Computed values

When pyrite-type platinum diarsenide is calculated with HSE06, the calculated smallest direct gap is 1.531 eV. We ran PBEsol on TlGeGaF6 [P3] and found that its mass per unit volume is 4.984 g/cm^3, its average distance from each atom to its closest neighbor is 2.006 Å, its cell parameter a is 5.562 Å and its ⟨d⟩ from the Ge site to its 3 NNs is 2.060 Å. We ran r2SCAN on MgTl<sub>2</sub>SnS<sub>4</sub> [I-42m] and found that its calculated band gap E<sub>g</sub> is 1.21 eV. When Hf<sub>3</sub>Zr [Cmmm] is calculated with r2SCAN, the volume is 22.7 Å³/atom.